Simulation summary

1. hexagonal gallium nitride, Ga-site Cr (CrGa), charge +1, spin 1, about C3v symmetry, nucleus: Ga with 4 N at 1.94 to 1.96 Å, 6.07 Å from the atom with the most spin, mean of 6 alike: r2SCAN on HSE06 geometries CQ(⁶⁹Ga) 4.41 MHz, spin-up minus spin-down electron count in the atom's Voronoi cell 0.000 electrons